Calculations on MgPdAg14 [Amm2] with r²SCAN yield a Pd 4d electron count per atom (filled states) of 9.6, a centroid of the occupied Pd 4d PDOS (EF = 0) of -2.36 eV, an Ag 4d electron count per atom (filled states) of 9.9 and a centroid of the occupied Ag 4d PDOS (EF = 0) of -4.77 eV.